Calculated properties

PET-OMat-S (machine-learned potential) run on Ca₃Ga₂As₄ (space group C2/c, #15) finished: Debye temperature ΘD from the average sound velocity = 280.9 K
DFT (PBEsol) run on SrCaOTe (space group P6₃mc, #186) finished: Debye temperature ΘD from the average sound velocity = 232.9 K
DFT-LDA run on MoGeO₂ (space group C2/m, #12) finished: Debye temperature ΘD from the average sound velocity = 510.3 K
DFT (r2SCAN) run on InAlBSb₃ (space group Cm, #8) finished: Debye temperature ΘD from the average sound velocity = 287.7 K
PET-OMAD-S (machine-learned potential) run on In₂Sc₃P₂N₃ (space group C2/m, #12) finished: Debye temperature ΘD from the average sound velocity = 434.7 K
PET-OMat-S+D3(BJ) (machine-learned potential) run on BeZnS₂ (space group Pmc2₁, #26) finished: Debye temperature ΘD from the average sound velocity = 470.0 K
DFT (PBEsol) run on LuZr₃N₄ (space group Cmmm, #65) finished: Debye temperature ΘD from the average sound velocity = 628.7 K
DFT (PBEsol) run on Mg₂Hg₂ZnS₅ (space group R3m, #160) finished: Debye temperature ΘD from the average sound velocity = 227.8 K